Rh3NiTa2 (C2) / DFT (r2SCAN) (remark: doubtful: the cell and its end members may not have kept one structure) / energy of mixing ΔE_mix (reference states: TaRh2 and TaNi2, both in space group Immm) 0.841 meV atom⁻¹